First-principles data

Formula  Symmetry  experiment  Method  net spin moment [μB/atom]
tetragonal KNaMo2O6  P4/mmm  -  r²SCAN  0.00
orthorhombic Pt4Si  Ccce  -  r²SCAN  0.00
orthorhombic Ag2Zn3O4  Pna2_1  -  r²SCAN  0.00
orthorhombic Sb  Cmce  -  r²SCAN+D4  0.00
Be3Al2C3  P63/mmc  -  r²SCAN+rVV10  0.00
B2 VFe  -  saturation moment per atom 0.49 μB (CuZn type, 0 K, ordered state)  r²SCAN  0.41
cubic RbNbO3  Fd-3m  -  r²SCAN  0.00
tetragonal AuI  P4_2/ncm  -  r²SCANh  0.00
monoclinic Zr3O7  Pc  -  r²SCAN+rVV10  0.00
monoclinic YFeO2(AsO4)  P2_1/m  -  r²SCAN+U+rVV10  0.00
trigonal AlTiNS2  P3m1  -  r²SCAN+rVV10  0.00
orthorhombic PNTe  Cmce  -  r²SCAN+rVV10  0.00